Formula; Symmetry; Method; Compression modulus [GPa]
TlMgRhI6; P312, #149; GGA-PBEsol; 18